{"compound": "La12ScAl3", "space_group": "P4/mmm", "method": "r²SCAN", "ε_1 at 633 nm": -16, "ε″(633 nm)": 27}
{"compound": "Ca3Pt7Si4", "space_group": "C2/m", "method": "r²SCAN", "ε_1 at 633 nm": -0.90, "ε″(633 nm)": 16}
{"compound": "MgNbRh2", "space_group": "I4/mmm", "method": "r²SCAN", "ε_1 at 633 nm": 5.5, "ε″(633 nm)": 24}
{"compound": "SrCuSi2", "space_group": "Pnma", "method": "r²SCAN", "ε_1 at 633 nm": 6.7, "ε″(633 nm)": 14}
{"compound": "AuSn2", "space_group": "I4/mcm", "method": "r²SCAN", "ε_1 at 633 nm": -28, "ε″(633 nm)": 32}
{"compound": "SrRuSn2", "space_group": "P21/m", "method": "r²SCAN", "ε_1 at 633 nm": 1.5, "ε″(633 nm)": 16}
{"compound": "La2PbSb", "space_group": "Cmcm", "method": "r2SCAN+rVV10", "ε_1 at 633 nm": 7.0, "ε″(633 nm)": 14}
{"compound": "Sc4In3Ge", "space_group": "Pmm2", "method": "r²SCAN", "ε_1 at 633 nm": 5.3, "ε″(633 nm)": 14}
{"compound": "Hf2FeSi2", "space_group": "P4/mbm", "method": "r²SCAN", "ε_1 at 633 nm": 5.6, "ε″(633 nm)": 19}
{"compound": "Sr2Zn3Ga4Sn", "space_group": "P-4m2", "method": "r²SCAN", "ε_1 at 633 nm": 4.3, "ε″(633 nm)": 24}
{"compound": "Pt2CuZn6", "space_group": "C2/m", "method": "r²SCAN", "ε_1 at 633 nm": -11, "ε″(633 nm)": 18}
{"compound": "ZnGa3Al3", "space_group": "P63/m", "method": "r²SCAN", "ε_1 at 633 nm": -61, "ε″(633 nm)": 8.8}